{"compound": "MnGaO₃ (100)", "space_group": "P-1, triclinic", "system": "slab: large", "method": "the study of adsorption in HSE06+D4 (starting from r2SCAN's structures)", "OH adsorption energy (HSE06+D4) [eV]": 1.37}
{"compound": "Hf₅Bi₂H₄", "space_group": "I4/mmm, tetragonal", "method": "HSE06 hybrid DFT", "calculated energy gap [eV]": 0.00}
{"compound": "W₂O₅", "space_group": "P2/m, monoclinic", "method": "r2SCAN+U", "modulus of elasticity in shear [GPa]": 80, "tensile modulus [GPa]": 214}
{"compound": "Lu2NiSi6", "space_group": "C2/m", "system": "(11-1) surface, no spin", "method": "r2SCAN meta-GGA", "surface energy γ [J/m2]": 1.51}
{"compound": "CsLa₃SnTe₃ (010)", "space_group": "Pmmn, orthorhombic", "method": "r2SCAN+rVV10", "remark": "may be polar", "surface energy γ [J/m2]": 0.76}
{"compound": "Tl₃Ga₉O₂S₁₃", "space_group": "P-6, hexagonal", "method": "r2SCAN meta-GGA", "mass density [g/cm^3]": 4.68, "formation energy with respect to competing phases [meV atom⁻¹]": 7, "cohesive energy per atom [eV atom⁻¹]": 3.78}
{"compound": "RbHf₃N₄", "space_group": "P-6m2, hexagonal", "method": "r2SCAN meta-GGA", "modulus of elasticity in shear [GPa]": 97, "tensile modulus [GPa]": 243}
{"compound": "NiPd₃Si₄ (101)", "space_group": "C2/m, monoclinic", "system": "non-spin-polarized", "method": "r2SCAN meta-GGA", "work function [eV]": 4.88}
{"compound": "Ag3In2(PO4)3", "space_group": "R-3c", "method": "HSE06 hybrid DFT", "magnetic moment [μB/atom]": 0.00}
{"compound": "Ni₃N (010)", "space_group": "Cmmm, orthorhombic", "method": "r2SCAN meta-GGA", "molecular H₂O adsorption energy (DFT, r2SCAN) [eV]": -0.31}
{"compound": "SrNb₂Se₄", "space_group": "P2₁2₁2₁, orthorhombic", "method": "r2SCAN+rVV10", "bulk elastic modulus [GPa]": 70}
{"compound": "NiCu2Be3", "space_group": "P-3m1", "system": "interstitial H", "method": "r2SCAN meta-GGA", "binding energy Eb of one inserted H atom [eV]": -0.76, "partial atomic volume of a single added H atom [Å^3]": 3.6, "M_tot(host cell + one H atom) − M_tot(host cell) [μB]": 0.00}
{"compound": "Zr3Ni5Pd4", "space_group": "Amm2", "method": "r2SCAN meta-GGA", "bulk elastic modulus [GPa]": 186}
{"compound": "MgAuScO₃", "space_group": "R3m, rhombohedral", "method": "r2SCAN for the defects, against the other code's G0W0 band edges", "p-type pinning energy E_pin(p) − E_VBM(G₀W₀) [eV]": -0.45, "E_CBM(G0W0) − EF at the n-type doping limit [eV]": 2.75}
{"compound": "Zr₅AgIn₃ (11-20)", "space_group": "P6₃/mcm, hexagonal", "method": "r2SCAN meta-GGA", "surface energy γ [J/m2]": 1.64}
{"compound": "beta-GaSe", "space_group": "P63/mmc", "method": "G0W0 from r2SCAN (with r2SCAN's spin-orbit coupling added)", "calculated G0W0+SOC direct band gap [eV]": 2.20, "calculated direct QP gap minus fundamental QP gap (G_0W_0, SOC included) [eV]": 0.00}
{"compound": "CuGeAsSe", "space_group": "R3m, rhombohedral", "system": "neutral V_Se", "method": "r2SCAN meta-GGA", "vacancy-induced change in total magnetic moment [μB]": 0.00}
{"compound": "HfZrTiSi₄SbSe", "space_group": "Pmm2, orthorhombic", "method": "r2SCAN meta-GGA", "volume per atom [A^3/atom]": 18.1}
{"compound": "Mn₂FeSn₃", "space_group": "Cmmm, orthorhombic", "method": "r2SCAN meta-GGA", "magnetic moment [μB/atom]": 0.00}
{"compound": "La₂Ru₂Sn (11-1)", "space_group": "C2/c, monoclinic", "method": "r2SCAN meta-GGA", "molecular N₂ adsorption energy (DFT, r2SCAN) [eV]": -1.71}
{"compound": "Hf5C3N2", "space_group": "R-3m", "method": "r2SCAN meta-GGA", "magnetic moment [μB/atom]": 0.00}
{"compound": "KNaTeOF₆", "space_group": "P2₁/c, monoclinic", "method": "r2SCAN meta-GGA", "volume per atom [A^3/atom]": 15.3}
{"compound": "HgIn₄Te₂Se", "space_group": "P2/m, monoclinic", "method": "r2SCAN+rVV10", "bulk elastic modulus [GPa]": 46}
{"compound": "BeWO4", "space_group": "F-43m", "method": "HSE06 hybrid DFT", "formation enthalpy [eV atom⁻¹]": -2.38}
{"compound": "MnFe₄NiAl₄", "space_group": "R3m, rhombohedral", "method": "r2SCAN meta-GGA", "magnetic moment [μB/atom]": 1.31}
{"compound": "In₂SiO₅", "space_group": "P2₁/c, monoclinic", "method": "HSE06 hybrid DFT", "calculated smallest direct band-gap energy Eg,dir [eV]": 3.86, "calculated Eg (with SOC) [eV]": 3.72}
{"compound": "KTi₂OTe₂", "space_group": "P4/mmm, tetragonal", "method": "r2SCAN+rVV10", "surface energy weighted by Wulff facet area fractions [J/m2]": 0.60, "proportion of the equilibrium particle surface occupied by the dominant facet type [%]": 45, "Wulff shape flatness": 1.95, "equilibrium crystal shape (ECS) elongation": 1, "degree of sphericity of the equilibrium crystal habit": 0.86, "formation energy at a particle size of 5 nm [eV atom⁻¹]": -1.568}
{"compound": "W2ReFeB3", "space_group": "Cmcm", "system": "(114) surface", "method": "r2SCAN meta-GGA", "surface energy γ [J/m2]": 2.79}
{"compound": "La₄Sc₄PSe₁₀Br (100)", "space_group": "P1, triclinic", "method": "r2SCAN meta-GGA", "remark": "may be polar", "surface energy γ [J/m2]": 0.64}
{"compound": "Zr₄GeN₂", "space_group": "Cmcm, orthorhombic", "method": "r2SCAN meta-GGA", "magnetic moment [μB/atom]": 0.00}
{"compound": "SiAs₂Te₄ (210)", "space_group": "P4₂/m, tetragonal", "method": "r2SCAN+rVV10", "surface energy γ [J/m2]": 0.14}
{"compound": "Ga₆SbIO₁₄F₂ (100)", "space_group": "Imm2, orthorhombic", "method": "band alignment in G0W0 (on r2SCAN's bands)", "quasiparticle ionisation energy (IE) from G_0W_0 [eV]": 9.51, "electron affinity χ of the lowest-energy surface from G_0W_0 [eV]": 6.88}